Calculated properties

| Crystal | Space group | System | Theory | Remark | Result | measured |
|---|---|---|---|---|---|---|
| SrTiO3 (strontium titanate) | Amm2, orthorhombic | - | r²SCAN | - | theoretical band gap 2.30 eV | SrTiO3 (perovskite): band gap = 3.2 eV (n-type anode, band-gap light photon energy) |
| Hf2GaN | P63/mmc | (10-10) surface, 11.0 Å film | r2SCAN+SOC | - | DOS within ~0.2 eV of EF 0.436 states/eV per atom | - |
| CuPtMg4 | I422, tetragonal | - | PET-OMat-S (machine-learned potential) | without LO-TO splitting | highest phonon wavenumber at q = 0 (without LO–TO splitting) 273 cm-1 | - |
| hexagonal WSi2 | P6222 | Sn substituting for Si, 5.56% Sn | r²SCAN | - | unit-cell parameter a 4.623 angstrom; c-axis lattice parameter 6.660 angstrom; ⟨dNN⟩ (dopant site, 10-fold coordination) 2.710 angstrom; relative change in volume per atom 2.648 % | - |
| Co3Rh2 (10-11) surface | R-3m, rhombohedral | 11.2 Å film | r²SCAN | - | surface energy per unit area 2.35 J m⁻² | - |
| Cu3AsS4 | P-43m, cubic | Pd substitutional on Cu (Pd_Cu), 8.33% Pd | r2SCAN+SOC | - | DOS within ~0.4 eV of EF 0.369 states/eV per atom | - |
| Sr2Pd4AuGa3 | P-4m2 | - | PET-MAD-S 1.6 (machine-learned potential) | - | formation energy from the elements -0.71 eV per atom | - |
| LuTeH (11-20) surface | P-6m2, hexagonal | 5.8 Å film | SCAN+rVV10 | - | electron affinity χ 3.45 eV | - |
| SnAu3In (100) surface | Pmmn, orthorhombic | 11.1 Å film | GAM | - | electron work function 4.12 eV | - |
| Sb2Ga2SSe5 | Cm, monoclinic | - | r2SCAN+D3(BJ) | - | average distance from Se to its 2 nearest neighbors 2.609 angstrom | - |
| Cr2PdTe4 | I4_1/amd, tetragonal | Ni substitutional on Cr (Ni_Cr), 1 in 8 | PBEsol+DMFT | - | largest long-lived d-shell local moment in the paramagnetic state 3.241 μ_B; max. d-shell μ_inst 3.479 μ_B | - |
| AlTl2NaF6 | Fm-3m, cubic | - | HSE | - | unit-cell parameter a 8.415 angstrom | - |
| MgBe2Se3 | Cc | - | r²SCAN | - | volume 19.9 Å³ per atom | - |
| Cu3AgSr2Sb4 | P-4m2, tetragonal | neutral Cu-on-Sb antisite (Cu_Sb) (site 3 of 3), 40-atom cell, from the pure elements | r2SCAN+D4+SOC | doubtful: it includes the strain energy of another functional's geometry | defect formation energy 2.17 eV | - |
| Zn2MgS3 (100) surface | Cmc2_1, orthorhombic | 5.8 Å film | HISS | - | theoretical band gap 4.73 eV | - |
| Cs2MoOCl5 | I4mm | - | GGA-PBEsol | - | hole effective mass (harmonic mean over directions) 2.585 m_0; Voigt–Reuss–Hill shear modulus 5.94 GPa; VRH-averaged elastic modulus E 15.12 GPa; elastic tensor component C11 18.12 GPa; elastic tensor component C12 5.57 GPa; elastic tensor component C13 8.51 GPa | - |
| ZnAuCa4 (110) surface | P4/mmm, tetragonal | 10.3 Å film | r²SCAN | doubtful | DOS within ~0.2 eV of EF 0.919 states/eV per atom | - |
| TiZr2GeO8 | C222, orthorhombic | neutral Ti interstitial (Ti_i), 48-atom cell | GGA-PBEsol | - | net spin magnetisation per cell 2 μ_B; maximum spin magnetic moment on a single atom 0.359 μ_B | - |
| CdI2-type zirconium ditelluride | - | Sn substitutional on Zr (Sn_Zr), 1 in 9 | r²SCAN | doubtful: it includes the strain energy of another functional's geometry | energy of substitution 3.19 eV | - |
| Sc2GeSe | R-3m, rhombohedral | - | HSE | - | theoretical band gap 0.00 eV | - |
| VCr2Mn3 | P4/mmm | (101) surface, 8.0 Å film | PET-OMat-S (machine-learned potential) | - | surface energy per unit area 2.98 J m⁻² | - |
| Ti12HfIn3 | Imm2 | - | r²SCAN | - | theoretical band gap 0.00 eV | - |
| GaInMg14 | P4/mmm, tetragonal | Pb substitutional on Ga (Pb_Ga), 1 in 4 | PET-OMAD-S (machine-learned potential) | - | energy of substitution -0.06 eV | - |
| Ni2Y2Te (11-20) surface | P-6m2, hexagonal | 6.0 Å film | HSE03 | doubtful: it includes the strain energy of another functional's geometry | surface energy per unit area 1.07 J m⁻² | - |
| Rb2NaIrBr6 | P-3m1 | (10-10) surface, 6.4 Å film | r²SCAN | - | surface energy per unit area 0.11 J m⁻² | - |
| Ga6N5Sb | Pm | neutral N vacancy (site 3 of 5), 24-atom cell, from the pure elements | r²SCAN | - | defect formation energy 0.64 eV | - |
| Zr4GaC3 | P63/mmc | neutral C vacancy (site 1 of 2), 48-atom cell | r²SCAN | - | DOS within ~0.4 eV of EF 0.262 states/eV per atom | - |
| Th2N2S | P-3m1 | (11-20) surface, 12.0 Å film | HSE | - | ionization potential 4.16 eV | - |
| In5P2As3 | I-4m2, tetragonal | - | r2SCAN+D4 | - | formation energy from the elements -0.37 eV per atom | - |
| BiWSc2O8 | Cmmm, orthorhombic | - | PBEsol+D3(BJ)-ATM | - | DOS within ~0.4 eV of EF 0.111 states/eV per atom | - |
| Al3Cu2Ca | P6/mmm, hexagonal | - | SCAN | doubtful | DOS within ~0.4 eV of EF 0.299 states/eV per atom | - |
| cubic calcium metasilicate perovskite | - | Ir substitutional on Ca (Ir_Ca), 1 in 7 | HSE | - | theoretical highest occupied to lowest unoccupied eigenvalue gap 2.845 eV; net spin magnetisation per cell 3 μ_B; maximum spin magnetic moment on a single atom 2.507 μ_B | - |